crystal & space group & system & functional & remark & result \\
\hline
(0001) hcp Ru surface & - & thickness t = 4.2 Å & PBE & - & density of states N(E) averaged over approximately E_F ± 0.2 eV 1.210 states/eV per atom \\
(11-20) WC-type NbN surface & P-6m2 & thickness t = 8.9 Å & PBE & - & average nearest-neighbor distance 2.159 Å; film thickness t from the outermost nuclear positions 7.211 Å; minimum nearest-neighbour distance 2.056 Å \\
intermetallic ZrRuV & P-62m & - & PET-MAD-S 1.6 (machine-learned potential) & - & ΔE_f -0.17 eV atom⁻¹ \\
titanium germanide TiGe2 & - & slab cut parallel to the (010) plane, ca. 11 Å thick, outermost germanium exchanged for aluminum & PBEsol & - & density of states N(E) averaged over approximately E_F ± 0.2 eV 0.706 states/eV per atom \\
sodium bismuth telluride NaBiTe2 & R-3m & - & SevenNet-l3i5 (machine-learned potential) & - & cell volume per atom 33.6 Å^3/atom \\
SC16 AlAs & - & neutral As-site vacancy, supercell of 32 atoms, under aluminum-rich conditions & PBEsol & - & ΔE_f 2.24 eV \\
Cd3Mg2ZnS4Se2 & P3m1 & - & PBE & - & ΔE_f -0.89 eV atom⁻¹ \\
ordered Ti0.5Hf0.5Ta0.5Nb0.5O4 & P-1 & - & HSEsol & - & largest local spin magnetic moment μ_spin 0.692 Bohr magnetons \\
Sn3Ge2Si & P3m1 & As-on-Si substitution, 1/4 substitution & PBE & - & energy of substitution -0.09 eV \\
(001) W surface & Pm-3n & thickness t = 3.1 Å & PBEsol & doubtful & density of states N(E) averaged over approximately E_F ± 0.2 eV 0.942 states/eV per atom \\
platinum palladium silicide PtPdSi & I-4m2 & neutral antisite Pd on the Pt sublattice, 24-atom simulation cell, with respect to the elemental phases & WC & doubtful: it includes the strain energy of another functional's geometry & ΔE_f 0.16 eV \\
Hf4C3N & P4/mmm & with +1.6% equibiaxial strain applied parallel to (001) & PBE & - & density of states N(E) averaged over approximately E_F ± 0.4 eV 0.194 states/eV per atom \\